Eliashberg theory (on r2SCAN's linear response, with PBEsol's spin-orbit correction) predicts that Heusler SnPd$_2$Sc (spin-orbit: if heavy) has a clean-limit coherence length (r2SCAN, with any SOC correction) of 149 nm, a relative spread of the superconducting gap over the Fermi surface (r2SCAN, with any SOC correction) of 75 % and a product λ⟨ω²⟩ of EPC constant and mean square phonon frequency in r2SCAN, with any SOC correction of 73 meV².
Eliashberg theory (on r2SCAN's linear response, with PBEsol's spin-orbit correction) gives SnNb$_{12}$Ge$_3$ (space group Fm$\bar{3}$, no. 202) (spin-orbit: if heavy) a clean-limit coherence length (r2SCAN, with any SOC correction) of 4 nm, a relative spread of the superconducting gap over the Fermi surface (r2SCAN, with any SOC correction) of 33 % and a product λ⟨ω²⟩ of EPC constant and mean square phonon frequency in r2SCAN, with any SOC correction of 505 meV².
Eliashberg theory (on r2SCAN's linear response, with PBEsol's spin-orbit correction) gives WTa$_9$ (space group P4/mmm, no. 123) (spin-orbit: if heavy) a clean-limit coherence length (r2SCAN, with any SOC correction) of 59 nm, a relative spread of the superconducting gap over the Fermi surface (r2SCAN, with any SOC correction) of 32 % and a product λ⟨ω²⟩ of EPC constant and mean square phonon frequency in r2SCAN, with any SOC correction of 178 meV².
Eliashberg theory (on r2SCAN's linear response, with PBEsol's spin-orbit correction) gives ThPtSi3 (space group I4mm) (spin-orbit: if heavy) a clean-limit coherence length (r2SCAN, with any SOC correction) of 194 nm and a product λ⟨ω²⟩ of EPC constant and mean square phonon frequency in r2SCAN, with any SOC correction of 332 meV².
Eliashberg theory (on r2SCAN's linear response, with PBEsol's spin-orbit correction) predicts that TcTaSi (space group Pnma, no. 62) has a clean-limit coherence length (r2SCAN, with any SOC correction) of 73 nm, a product λ⟨ω²⟩ of EPC constant and mean square phonon frequency in r2SCAN, with any SOC correction of 219 meV² and a logarithmic moment ω$_{log}$ of the Eliashberg spectral function at the r2SCAN level, after any spin-orbit correction of 13.1 meV.
Eliashberg theory (on r2SCAN's linear response, with PBEsol's spin-orbit correction) predicts that NbTaPo$_6$ (space group Amm2, no. 38) (spin-orbit: if heavy) has a clean-limit coherence length (r2SCAN, with any SOC correction) of 175 nm and a λ⟨ω²⟩ of 91 meV².
Eliashberg theory (on r2SCAN's linear response, with PBEsol's spin-orbit correction) predicts that Nb$_4$HfN (space group I4/mmm, no. 139) (spin-orbit: if heavy) has a clean-limit coherence length (r2SCAN, with any SOC correction) of 79 nm, a relative spread of the superconducting gap over the Fermi surface (r2SCAN, with any SOC correction) of 42 % and a product λ⟨ω²⟩ of EPC constant and mean square phonon frequency in r2SCAN, with any SOC correction of 309 meV².
Eliashberg theory (on r2SCAN's linear response, with PBEsol's spin-orbit correction) gives W$_4$B$_3$ (space group C2/m, no. 12) a clean-limit coherence length (r2SCAN, with any SOC correction) of 57 nm, a product λ⟨ω²⟩ of EPC constant and mean square phonon frequency in r2SCAN, with any SOC correction of 759 meV² and a logarithmic moment ω$_{log}$ of the Eliashberg spectral function at the r2SCAN level, after any spin-orbit correction of 18.1 meV.
Eliashberg theory (on r2SCAN's linear response, with PBEsol's spin-orbit correction) gives W3B5 (space group P-62m) (spin-orbit: if heavy) a clean-limit coherence length (r2SCAN, with any SOC correction) of 144 nm, a relative spread of the superconducting gap over the Fermi surface (r2SCAN, with any SOC correction) of 69 % and a product λ⟨ω²⟩ of EPC constant and mean square phonon frequency in r2SCAN, with any SOC correction of 1032 meV².
Eliashberg theory (on r2SCAN's linear response, with PBEsol's spin-orbit correction) gives In$_2$BiSe$_4$ (space group Imma, no. 74) a clean-limit coherence length (r2SCAN, with any SOC correction) of 60 nm, a product λ⟨ω²⟩ of EPC constant and mean square phonon frequency in r2SCAN, with any SOC correction of 111 meV² and a logarithmic moment ω$_{log}$ of the Eliashberg spectral function at the r2SCAN level, after any spin-orbit correction of 6.7 meV.
Eliashberg theory (on r2SCAN's linear response, with PBEsol's spin-orbit correction) predicts that ReMo$_4$Si$_3$ (space group I4/mcm, no. 140) (spin-orbit: if heavy) has a clean-limit coherence length (r2SCAN, with any SOC correction) of 34 nm, a relative spread of the superconducting gap over the Fermi surface (r2SCAN, with any SOC correction) of 31 % and a product λ⟨ω²⟩ of EPC constant and mean square phonon frequency in r2SCAN, with any SOC correction of 389 meV².
Eliashberg theory (on r2SCAN's linear response, with PBEsol's spin-orbit correction) gives NbTaC$_2$ (space group R$\bar{3}$m, no. 166) (spin-orbit: if heavy) a clean-limit coherence length (r2SCAN, with any SOC correction) of 44 nm, a relative spread of the superconducting gap over the Fermi surface (r2SCAN, with any SOC correction) of 27 % and a product λ⟨ω²⟩ of EPC constant and mean square phonon frequency in r2SCAN, with any SOC correction of 1264 meV².
Eliashberg theory (on r2SCAN's linear response, with PBEsol's spin-orbit correction) predicts that TiTa3C2N2 (space group R-3m) (spin-orbit: if heavy) has a clean-limit coherence length (r2SCAN, with any SOC correction) of 15 nm, a relative spread of the superconducting gap over the Fermi surface (r2SCAN, with any SOC correction) of 27 % and a product λ⟨ω²⟩ of EPC constant and mean square phonon frequency in r2SCAN, with any SOC correction of 1291 meV².
Eliashberg theory (on r2SCAN's linear response, with PBEsol's spin-orbit correction) predicts that Nb12Sn3Bi (space group Fm-3) (spin-orbit: if heavy) has a clean-limit coherence length (r2SCAN, with any SOC correction) of 3 nm, a relative spread of the superconducting gap over the Fermi surface (r2SCAN, with any SOC correction) of 21 % and a product λ⟨ω²⟩ of EPC constant and mean square phonon frequency in r2SCAN, with any SOC correction of 509 meV².
Eliashberg theory (on r2SCAN's linear response, with PBEsol's spin-orbit correction) gives Hf$_3$H$_8$ (space group R$\bar{3}$m, no. 166) (spin-orbit: if heavy) a clean-limit coherence length (r2SCAN, with any SOC correction) of 456 nm, a relative spread of the superconducting gap over the Fermi surface (r2SCAN, with any SOC correction) of 105 % and a product λ⟨ω²⟩ of EPC constant and mean square phonon frequency in r2SCAN, with any SOC correction of 1683 meV².
Eliashberg theory (on r2SCAN's linear response, with PBEsol's spin-orbit correction) predicts that Bi$_2$Nb (space group I4/mcm, no. 140) (spin-orbit: if heavy) has a clean-limit coherence length (r2SCAN, with any SOC correction) of 164 nm, a relative spread of the superconducting gap over the Fermi surface (r2SCAN, with any SOC correction) of 31 % and a product λ⟨ω²⟩ of EPC constant and mean square phonon frequency in r2SCAN, with any SOC correction of 112 meV².
Eliashberg theory (on r2SCAN's linear response, with PBEsol's spin-orbit correction) predicts that Tl$_5$CdZrLu (space group P4/mmm, no. 123) (spin-orbit: if heavy) has a clean-limit coherence length (r2SCAN, with any SOC correction) of 473 nm and a λ⟨ω²⟩ of 51 meV².
Eliashberg theory (on r2SCAN's linear response, with PBEsol's spin-orbit correction) gives ZrHfN$_2$ (space group R$\bar{3}$m, no. 166) (spin-orbit: if heavy) a clean-limit coherence length (r2SCAN, with any SOC correction) of 51 nm, a relative spread of the superconducting gap over the Fermi surface (r2SCAN, with any SOC correction) of 47 % and a product λ⟨ω²⟩ of EPC constant and mean square phonon frequency in r2SCAN, with any SOC correction of 1161 meV².
Eliashberg theory (on r2SCAN's linear response, with PBEsol's spin-orbit correction) predicts that W$_2$B$_3$ (space group R$\bar{3}$m, no. 166) (spin-orbit: if heavy) has a clean-limit coherence length (r2SCAN, with any SOC correction) of 163 nm, a relative spread of the superconducting gap over the Fermi surface (r2SCAN, with any SOC correction) of 53 % and a product λ⟨ω²⟩ of EPC constant and mean square phonon frequency in r2SCAN, with any SOC correction of 1057 meV².
Eliashberg theory (on r2SCAN's linear response, with PBEsol's spin-orbit correction) gives OsLuSi$_3$ (space group I4mm, no. 107) (spin-orbit: if heavy) a clean-limit coherence length (r2SCAN, with any SOC correction) of 98 nm, a relative spread of the superconducting gap over the Fermi surface (r2SCAN, with any SOC correction) of 45 % and a product λ⟨ω²⟩ of EPC constant and mean square phonon frequency in r2SCAN, with any SOC correction of 386 meV².
Eliashberg theory (on r2SCAN's linear response, with PBEsol's spin-orbit correction) predicts that TiZr$_3$Hf$_5$ (space group P$\bar{6}$2m, no. 189) (spin-orbit: if heavy) has a clean-limit coherence length (r2SCAN, with any SOC correction) of 576 nm and a λ⟨ω²⟩ of 113 meV².
Eliashberg theory (on r2SCAN's linear response, with PBEsol's spin-orbit correction) predicts that Sn$_3$La (space group R$\bar{3}$m, no. 166) (spin-orbit: if heavy) has a clean-limit coherence length (r2SCAN, with any SOC correction) of 154 nm, a relative spread of the superconducting gap over the Fermi surface (r2SCAN, with any SOC correction) of 17 % and a product λ⟨ω²⟩ of EPC constant and mean square phonon frequency in r2SCAN, with any SOC correction of 70 meV².